{"compound": "rutile TiO₂", "system": "F_O, charge 0, spin 1/2, about Cs symmetry, nucleus: Ti with 5 O at 1.98 to 2.04 Å and 1 F at 2.08 Å, with the most spin", "method": "HSE", "remark": "hardly checked against measurements for such a metal; much of the isotropic part may be the PAW potential's error; the orbital term is left out, and may be large", "smallest-magnitude principal value of the ⁴⁷Ti hyperfine tensor [MHz]": 15.1, "principal titanium-47 hyperfine parameter of intermediate magnitude [MHz]": 25.0, "largest-magnitude principal value of the ⁴⁷Ti hyperfine tensor [MHz]": 64.0, "core-polarization (CP) term of the ⁴⁷Ti contact hyperfine interaction [MHz]": 52.0}